{"compound": "Fe", "space_group": "Fm-3m", "system": "(111) surface, 7.9 Å film", "method": "WC", "remark": "doubtful", "density of electronic states g(E) within roughly 0.2 eV on either side of the Fermi level [states/eV per atom]": 2.340}
{"compound": "Pt₂Al₃ (101̄0) surface", "space_group": "P3̄m1", "system": "3.6 Å film", "method": "PBE", "density of electronic states g(E) within roughly 0.2 eV on either side of the Fermi level [states/eV per atom]": 0.542}
{"compound": "Hf", "system": "(101̄0)-oriented film, about 11 Å thick, with W for the outermost Hf", "method": "PBEsol", "density of electronic states g(E) within roughly 0.2 eV on either side of the Fermi level [states/eV per atom]": 1.385}
{"compound": "Cu2Sb-type Fe₂As (100) surface", "system": "9.2 Å film", "method": "PBE", "density of electronic states g(E) within roughly 0.2 eV on either side of the Fermi level [states/eV per atom]": 0.899, "spin polarisation near the Fermi level [%]": -47.68, "maximum local spin moment [Bohr magnetons]": 2.644}